Simulation summary

With r2SCAN, we obtain for TiNbSnC in P-3m1 (on the lattice of TiNbGaC) a density of states within about 0.2 eV of the Fermi level of 0.394 states/eV per atom.

With LDA, we obtain for VP4 in C2/c (-0.8% biaxial strain in the (100) plane) a density of states within about 0.2 eV of the Fermi level of 0.466 states/eV per atom, an energy relative to the unstrained cell of 1.500 meV/atom and a mean in-plane stress, positive in tension of -2.083 GPa.

Calculations on Cu₃O in No. 182 with LDA (VWN) yield a density of states within about 0.2 eV of the Fermi level of 0.173 states/eV per atom.

Calculations on Na₂BaPtO₄ in No. 119 with OFR2 yield a density of states within about 0.2 eV of the Fermi level of 1.275 states/eV per atom.

Calculations on Ti₂Cd in No. 139 with HISS+SOC yield a density of states within about 0.2 eV of the Fermi level of 0.283 states/eV per atom and a mean Fermi velocity of 3.572 10⁵ m/s.

Calculations on MgZrCo in No. 63 (at 9 GPa) with LDA yield a density of states within about 0.2 eV of the Fermi level of 0.606 states/eV per atom.

Calculations on MnFe2Zn4 in R-3m with PBEsol yield a density of states within about 0.2 eV of the Fermi level of 0.738 states/eV per atom, a spin polarisation near the Fermi level of -26.58 %, an elastic constant C11 of 258.7 GPa, an elastic constant C12 of 117.1 GPa, an elastic constant C13 of 56.68 GPa and an elastic constant C33 of 238.8 GPa.

With SCAN, we obtain for W₃Rh in No. 221 a density of states within about 0.2 eV of the Fermi level of 0.884 states/eV per atom and a mean Fermi velocity of 6.199 10⁵ m/s.

With GFN1-xTB (tight binding), we obtain for WSi₃C₄ in No. 38 (ε_biax = -4.5% in the (001) plane) a density of states within about 0.2 eV of the Fermi level of 0.077 states/eV per atom, an energy relative to the unstrained cell of 42.68 meV/atom and a mean in-plane stress, positive in tension of -13.46 GPa.

Calculations on Sr₃CuAg₂As₃ in No. 155 (-3% (10-10) biaxial strain, out-of-plane dimension fixed) with PBEsol yield a density of states within about 0.2 eV of the Fermi level of 0.198 states/eV per atom, an energy relative to the unstrained cell of 19.27 meV/atom and a mean in-plane stress, positive in tension of -4.698 GPa.

With rVV10, we obtain for CaMg2Ga4 in I4/mmm a density of states within about 0.2 eV of the Fermi level of 0.467 states/eV per atom.

With vdW-DF-C09, we obtain for hcp Ir in No. 194 a density of states within about 0.2 eV of the Fermi level of 1.181 states/eV per atom.